When In5Zn3La2 in No. 72 is calculated with r2SCAN meta-GGA, the E_form is -0.48 eV per atom.